Ge2STe (space group Pmc21), sheet, 4 layers; SG4 (remark: doubtful); conduction band minimum below the vacuum level: 3.48 eV
MoWS3Te (space group R3m), neutral Te_Mo, 54-atom cell; r²SCAN+D3(BJ)-ATM; net magnetic moment of the simulation cell (spin only): 1.995 Bohr magnetons; maximum spin magnetic moment on a single atom: 0.200 Bohr magnetons
Pd5Nb4 (space group I4/mmm); DFT-HSE06; electronic DOS in a window of about ±0.4 eV centered on the Fermi energy: 0.576 states/eV per atom
YGe2NbO8 (space group I-4m2), Ga_Ge (site 1 of 2), 1 in 8; DFT-r2SCAN; lattice parameter a: 6.770 Å; lattice constant c: 6.279 Å; ⟨dNN⟩ (dopant site, 4-fold coordination): 1.844 Å; change in cell volume per atom: 0.503 %
VCrRbCl6, (11-20) film, about 9 Å thick, with Br for the outermost Cl; DFT-HSE06; calculated bandgap: 0.43 eV
Sn4Au3AgSb4 (space group P-43m); DFT-HSE06; Voigt–Reuss–Hill shear modulus: 6.30 GPa; polycrystalline Young's modulus (Hill): 18.33 GPa; maximum zone-centre vibrational frequency of the computational cell: 116.5 1/cm; mixing energy relative to AgSnSb and AuSnSb in the F-43m structure: 0.058 meV atom⁻¹; polycrystalline Poisson's ratio ν (Hill average): 0.454; polycrystalline longitudinal elastic wave velocity vl: 2.932 km s⁻¹
La2Y3 (space group R-3m), (10-11) surface, 9.3 Å film; DFT-r2SCAN; average nearest-neighbour interatomic distance: 3.502 Å; film thickness (nucleus to nucleus): 8.282 Å; shortest interatomic distance d_min: 3.435 Å
Zn2Si2PSb2As (space group C2); DFT-r2SCAN (remark: doubtful: it includes the strain energy of another functional's geometry); formation energy: -0.13 eV/atom
hR24-WB3(10-10) surface (space group R-3m), 6.0 Å film; DFT-r2SCAN; vacuum work function: 5.38 eV
SnNi2Pu2(100) surface (space group P4/mbm), 7.0 Å film; DFT-PBEsol (remark: not the ground state); calculated bandgap: 0.00 eV
SnCaBa(001) surface (space group Pnma), 14.3 Å film; DFT-r2SCAN; calculated minimum direct band gap: 0.590 eV
Co5Ta4(100) surface (space group I4/mmm), 4.0 Å film; WC; net spin moment: 0.69 μB per atom
Cd4SSe2Te (space group Amm2), neutral V_Se, 32-atom cell, from the pure elements; DFT-HSE06; formation energy: 2.70 eV
Al4CuPdY2 (space group Amm2), Ni_Cu, 1 in 4; DFT-PBEsol; electronic DOS in a window of about ±0.4 eV centered on the Fermi energy: 0.380 states/eV per atom
Al3In3P5As (space group P1); SCAN; calculated largest energy gap near the Fermi level: 1.839 eV; calculated energy gap between occupied and unoccupied states: 1.839 eV
HfCuGe2 (space group P4/nmm), (101) surface, 10.4 Å film; DFT-HSE06; vacuum work function: 4.90 eV